Simulation summary

r2SCAN+rVV10 run on polar orthorhombic HfO2 (space group 29) with cation-site Y at 12.5% and compensating O vacancies on 3.12% of the O sublattice, film orientation (111), biaxial strain +2%, one Hf28Y4O62 SQS, switching path: uniform, via Pbcm, oxygen through the cation planes (remark: not checked against measurements) finished: barrier height for polarization switching = 196.4 meV per formula unit, ΔE(reversed − initial), same dopant site occupancy = 20.1 meV per formula unit, c-axis spontaneous polarization, half the polarization change on switching = 72.9 μC/cm², P_s along the film normal = 41.2 μC/cm²
r2SCAN run on polar orthorhombic HfO2 with Sn substituting for 6.25% of the cations, (001) film, -2% biaxial strain, Hf30Sn2O64 SQS cell, homogeneous polarization switching with polar and spacer layers interchanged (remark: not checked against measurements) finished: barrier height for polarization switching = 89.2 meV per formula unit, ΔE(reversed − initial), same dopant site occupancy = 0.0 meV per formula unit, c-axis spontaneous polarization, half the polarization change on switching = 57.4 μC/cm²
r2SCAN run on polar orthorhombic HfO2 whose cation sites are 12.5% Y and 6.25% Ti, with 3.12% of the O sites vacant to compensate, zero stress, single Hf26Y4Ti2O62 SQS, lowest-energy unconstrained switching path found, 32 f.u. reversed (remark: not checked against measurements; the polar phase is strongly distorted) finished: barrier height for polarization switching = 49.0 meV per formula unit
HSE06 on r2SCAN+rVV10 geometries run on polar orthorhombic (Pca21) HfO2 with Sc on 3.12% of the cation sites and V on 3.12% of the cation sites, stress-free, one quasi-random Hf30ScVO64 cell, uniform polarization reversal with the polar and spacer layers swapping roles (remark: not checked against measurements; may be too low, as this method's own top may lie elsewhere; another path to the same state is lower) finished: barrier height for polarization switching = 28.0 meV per formula unit
r2SCAN run on polar Pca2₁ HfO2 with cation-site fractions of 6.25% Mg and 6.25% Mo, zero stress, single Hf28Mg2Mo2O64 SQS, lowest-energy unconstrained switching path found, 32 f.u. reversed (remark: not checked against measurements; the saddle is unconfirmed) finished: barrier height for polarization switching = 35.1 meV per formula unit
r2SCAN+rVV10 run on polar Pca2₁ ZrO2 with cation-site fractions of 6.25% Ca and 6.25% Mo, stress-free, single Zr28Ca2Mo2O64 special quasirandom structure, collective polarization reversal through the nonpolar tetragonal intermediate (remark: not checked against measurements; probably an upper bound) finished: barrier height for polarization switching = 18.0 meV per formula unit
LDA run on polar orthorhombic HfO2 (space group 29) with cation-site Lu at 6.25% and compensating O vacancies on 1.56% of the O sublattice, film orientation (001), biaxial strain 0%, one Hf30Lu2O63 SQS, switching path: uniform, via Pbcm, oxygen through the cation planes (remark: not checked against measurements) finished: barrier height for polarization switching = 169.3 meV per formula unit, ΔE(reversed − initial), same dopant site occupancy = 2.3 meV per formula unit, c-axis spontaneous polarization, half the polarization change on switching = 66.9 μC/cm²
HSE06 on r2SCAN+rVV10 geometries run on polar Pca2₁ Hf0.5Zr0.5O2 with cation-site fractions of 6.25% Mg and 12.5% Ta, stress-free, single Hf13Zr13Ta4Mg2O64 special quasirandom structure, collective polarization reversal through the nonpolar tetragonal intermediate (remark: not checked against measurements; the tetragonal structure is distorted) finished: barrier height for polarization switching = 49.4 meV per formula unit
r2SCAN run on wurtzite Al0.75Sc0.25N doped with Zr (6.25% of cation sites), charge-compensated by cation vacancies (2.08% of cation sites), (0001) thin film, -2% epitaxial strain, one Al32Sc12Zr3N48 SQS supercell, lowest unconstrained path found for ferroelectric switching of 48 f.u. (remark: not checked against measurements) finished: barrier height for polarization switching = 67.6 meV per formula unit
HSE06 on r2SCAN+rVV10 geometries run on polar Pca2₁ HfO2 with cation-site fractions of 3.12% Sr and 3.12% W, zero stress, single Hf30SrWO64 SQS, homogeneous polarization switching via Pbcm, O ions crossing the cation planes (remark: not checked against measurements) finished: barrier height for polarization switching = 187.1 meV per formula unit
r2SCAN+rVV10 run on polar orthorhombic Hf0.5Zr0.5O2 with Ce substituting for 12.5% of the cations, film orientation (111), biaxial strain 0%, one Hf14Zr14Ce4O64 SQS, switching path: uniform, via Pbcm, oxygen through the cation planes (remark: not checked against measurements) finished: barrier height for polarization switching = 148.4 meV per formula unit, ΔE(reversed − initial), same dopant site occupancy = 0.1 meV per formula unit, c-axis spontaneous polarization, half the polarization change on switching = 70.8 μC/cm², P_s along the film normal = 41.2 μC/cm²
r2SCAN+rVV10 run on polar orthorhombic ZrO2 with Sn substituting for 6.25% of the cations, 0% biaxially strained (001) film, disorder represented by a single Zr30Sn2O64 SQS, concerted polarization flip along the tetragonal pathway (remark: not checked against measurements) finished: barrier height for polarization switching = 43.0 meV per formula unit, ΔE(reversed − initial), same dopant site occupancy = 1.0 meV per formula unit, c-axis spontaneous polarization, half the polarization change on switching = 51.7 μC/cm²
r2SCAN run on polar orthorhombic HfO2 (space group 29) with cation-site Sc at 6.25% and compensating O vacancies on 1.56% of the O sublattice, film orientation (111), biaxial strain +3%, one Hf30Sc2O63 SQS, switching path: uniform, via Pbcm, oxygen through the cation planes (remark: not checked against measurements) finished: barrier height for polarization switching = 194.9 meV per formula unit, ΔE(reversed − initial), same dopant site occupancy = -4.9 meV per formula unit, c-axis spontaneous polarization, half the polarization change on switching = 76.6 μC/cm²
HSE06 on r2SCAN+rVV10 geometries run on O-substituted wurtzite AlN (anion-site fraction 6.25%) with compensating cation vacancies (cation-site fraction 2.08%), (0001) film at -2% biaxial strain, Al47N45O3 cell, uniform polarization reversal through the layered hexagonal structure (remark: not checked against measurements) finished: barrier height for polarization switching = 562.1 meV per formula unit
PBEsol run on polar orthorhombic HfO2 (space group 29) with cation-site Sc at 12.5% and compensating O vacancies on 3.12% of the O sublattice, film orientation (111), biaxial strain 0%, one Hf28Sc4O62 SQS, switching path: uniform, via Pbcm, oxygen through the cation planes (remark: not checked against measurements) finished: barrier height for polarization switching = 156.6 meV per formula unit, ΔE(reversed − initial), same dopant site occupancy = 6.7 meV per formula unit, c-axis spontaneous polarization, half the polarization change on switching = 69.7 μC/cm²
r2SCAN run on wz-Al0.75Sc0.25N:Zn,Zr with 4.17% Zn and 4.17% Zr as percentages of all cation sites, zero stress, single Al32Sc12Zr2Zn2N48 SQS, lowest-energy unconstrained switching path found, 48 f.u. reversed (remark: not checked against measurements) finished: barrier height for polarization switching = 65.9 meV per formula unit
LDA run on polar orthorhombic (Pca21) HfO2 with Ba on 6.25% of the cation sites and compensating vacancies on 3.12% of the O sites, (001) film at +2% biaxial strain, one quasi-random Hf30Ba2O62 cell, lowest unconstrained path found for polarization reversal in 32 formula units (remark: not checked against measurements) finished: barrier height for polarization switching = 35.0 meV per formula unit
r2SCAN+rVV10 run on orthorhombic Pca2_1 ZrO2:Mg (3.12% of cation sites) with compensating vacancies on 1.56% and additional uncompensated vacancies on 1.56% of the O sites, stress-free, single Zr31MgO62 special quasirandom structure, collective polarization reversal through the nonpolar tetragonal intermediate (remark: not checked against measurements) finished: barrier height for polarization switching = 38.4 meV per formula unit, ΔE(reversed − initial), same dopant site occupancy = 16.5 meV per formula unit, c-axis spontaneous polarization, half the polarization change on switching = 49.4 μC/cm²
r2SCAN+rVV10 run on polar orthorhombic (Pca21) HfO2 with La on 6.25% of the cation sites and compensating vacancies on 1.56% of the O sites, (111) film at +1% biaxial strain, one quasi-random Hf30La2O63 cell, lowest unconstrained path found for polarization reversal in 32 formula units (remark: not checked against measurements) finished: barrier height for polarization switching = 49.9 meV per formula unit
r2SCAN run on polar orthorhombic (Pca21) ZrO2 with V on 12.5% of the cation sites and N on 6.25% of the anion sites, zero stress, single Zr28V4O60N4 SQS, lowest-energy unconstrained switching path found, 32 f.u. reversed (remark: not checked against measurements; the polar phase is strongly distorted; a more distorted form of the stress-free polar phase is lower; its saddle is one of uniform reversal) finished: barrier height for polarization switching = 19.2 meV per formula unit
r2SCAN+rVV10 run on wurtzite GaN with 33.3% Lu on the cation sublattice, (0001) film with ε_xx = ε_yy = 0% in the film plane, one Ga32Lu16N48 SQS supercell, all dipoles reversed together via the layered hexagonal structure (remark: not checked against measurements) finished: barrier height for polarization switching = 342.3 meV per formula unit, ΔE(reversed − initial), same dopant site occupancy = 1.5 meV per formula unit, c-axis spontaneous polarization, half the polarization change on switching = 111.5 μC/cm²
r2SCAN run on wurtzite ZnO with 4.17% Co on the cation sublattice, zero stress, single Zn46Co2O48 SQS, lowest-energy unconstrained switching path found, 48 f.u. reversed (remark: not checked against measurements; a structure has almost no gap, so the k-mesh may be too coarse) finished: barrier height for polarization switching = 61.2 meV per formula unit
PBEsol run on wurtzite ZnO with In on 8.33% of the cation sites and compensating vacancies on 4.17% of the cation sites, stress-free, one quasi-random Zn42In4O48 cell, uniform polarization reversal through the layered hexagonal structure (remark: not checked against measurements) finished: barrier height for polarization switching = 80.6 meV per formula unit, ΔE(reversed − initial), same dopant site occupancy = -4.5 meV per formula unit, c-axis spontaneous polarization, half the polarization change on switching = 78.6 μC/cm²
HSE06 on r2SCAN+rVV10 geometries run on polar Pca2₁ ZrO2 with cation-site fractions of 3.12% Sr and 6.25% Nb, stress-free, single Zr29Nb2SrO64 special quasirandom structure, collective polarization reversal through the nonpolar tetragonal intermediate (remark: not checked against measurements) finished: barrier height for polarization switching = 32.5 meV per formula unit
LDA run on wz-AlN:Li,Hf with 4.17% Li and 8.33% Hf as percentages of all cation sites, zero stress, single Al42Hf4Li2N48 SQS, lowest-energy unconstrained switching path found, 48 f.u. reversed (remark: not checked against measurements) finished: barrier height for polarization switching = 73.3 meV per formula unit
r2SCAN+rVV10 run on wurtzite AlN doped with Si (6.25% of cation sites), charge-compensated by cation vacancies (2.08% of cation sites), (0001) thin film, -2% epitaxial strain, one Al44Si3N48 SQS supercell, lowest unconstrained path found for ferroelectric switching of 48 f.u. (remark: not checked against measurements) finished: barrier height for polarization switching = 79.3 meV per formula unit
r2SCAN run on polar orthorhombic (Pca21) ZrO2, (101) film at -1% biaxial strain, uniform polarization reversal with oxygen crossing the cation planes, through Pbcm (remark: not checked against measurements) finished: barrier height for polarization switching = 134.9 meV per formula unit, c-axis spontaneous polarization, half the polarization change on switching = 66.5 μC/cm²
HSE06 on r2SCAN+rVV10 geometries run on polar orthorhombic (Pca21) ZrO2 with Be on 3.12% of the cation sites and compensating vacancies on 1.56% of the O sites, (001) film at 0% biaxial strain, one quasi-random Zr31BeO63 cell, uniform polarization reversal with oxygen crossing the cation planes, through Pbcm (remark: not checked against measurements) finished: barrier height for polarization switching = 175.4 meV per formula unit
r2SCAN+rVV10 run on wurtzite GaN with 4.17% Fe on the cation sublattice, stress-free, single Ga46Fe2N48 special quasirandom structure, collective polarization reversal through the hexagonal-BN-like intermediate (remark: not checked against measurements) finished: barrier height for polarization switching = 470.4 meV per formula unit, ΔE(reversed − initial), same dopant site occupancy = 0.0 meV per formula unit
r2SCAN run on polar orthorhombic (Pca21) HfO2 with N on 3.12% of the anion sites and compensating vacancies on 1.56% of the O sites, (111)-oriented film under -2% in-plane biaxial strain, Hf32O61N2 cell, homogeneous polarization reversal in which the polar layers become spacers and the spacers become polar (remark: not checked against measurements) finished: barrier height for polarization switching = 71.8 meV per formula unit, ΔE(reversed − initial), same dopant site occupancy = 39.5 meV per formula unit, c-axis spontaneous polarization, half the polarization change on switching = 53.4 μC/cm²
PBEsol run on polar orthorhombic Hf0.5Zr0.5O2 (space group 29) with cation-site Ba at 3.12% and compensating O vacancies on 1.56% of the O sublattice, film orientation (111), biaxial strain +2%, one Zr16Hf15BaO63 SQS, switching path: uniform, via Pbcm, oxygen through the cation planes (remark: not checked against measurements) finished: barrier height for polarization switching = 154.4 meV per formula unit, ΔE(reversed − initial), same dopant site occupancy = 2.3 meV per formula unit, c-axis spontaneous polarization, half the polarization change on switching = 67.9 μC/cm²
r2SCAN+rVV10 run on wz-ZnO:Li,Sc with 16.7% Li and 16.7% Sc as percentages of all cation sites, zero stress, single Zn32Li8Sc8O48 SQS, lowest-energy unconstrained switching path found, 48 f.u. reversed (remark: not checked against measurements) finished: barrier height for polarization switching = 18.5 meV per formula unit